Computed values

| formula | symmetry | system | method | remark | result |
|---|---|---|---|---|---|
| Ti5NbN6 | P-3m1 | uniaxial [1-100] strain of +2.25% | DFT (PBEsol) | - | density of states within about 0.4 eV of the Fermi energy 0.432 states/eV per atom; strain-induced change in total energy 6.109 meV per atom; uniaxial tensile stress (negative in compression) 9.082 GPa |
| Pt3Al4 | C2/m | - | DFT (PBE) | doubtful: it includes the strain energy of another functional's geometry | heat of formation -0.74 eV atom⁻¹ |
| CoNi2Cu | R3m | - | EAM (force field) | - | elastic stiffness constant C44 63.97 GPa; νH 0.300; polycrystalline longitudinal elastic wave velocity vl 5.415 km s⁻¹; transverse wave speed cT in a polycrystalline solid 2.892 km s⁻¹; elastic Debye temperature θD 430.3 K |
| rutile titanium dioxide | P42/mnm | -1.5% isotropic strain within the (110) plane | GFN1-xTB (tight binding) | - | strain-induced change in total energy 5.003 meV per atom; average in-plane stress (tensile positive) -5.971 GPa |
| TaGe | F-43m | - | revPBE | - | density of states within about 0.2 eV of the Fermi energy 0.857 states/eV per atom; avg. Fermi velocity vF 3.615 10⁵ m/s |
| In3PAs2 | I-4m2 | - | r2SCAN meta-GGA | - | volume 27.5 A^3/atom |
| Ta2NbCrN4 | P3m1 | +1.2% isotropic strain within the (0001) plane | AM05 | doubtful | density of states within about 0.2 eV of the Fermi energy 0.506 states/eV per atom; strain-induced change in total energy 3.668 meV per atom; average in-plane stress (tensile positive) 3.913 GPa |
| monoclinic hafnium oxide | - | (010) plane strained biaxially by -4.5%, remaining dimensions unchanged | DFT (PBE) | - | directionally averaged hole effective mass (harmonic mean) 1.074 m_e; average in-plane stress (tensile positive) -18.34 GPa |
| MgZnO2 | P-4m2 | - | DFT (PBEsol) | - | total (electronic + ionic) dielectric constant 7.5 |
| CoNi2Cu2 | R3m | +1% isotropic strain within the (0001) plane | DFT (PBE) | - | volume 11.4 A^3/atom |
| WMoTe4 | P-3m1 | - | HSE06@PBE | - | theoretical minimum direct energy gap 1.451 eV |
| Al2SnO5 | Pnma | - | DFT (PBE) | - | directionally averaged hole effective mass (harmonic mean) 4.471 m_e |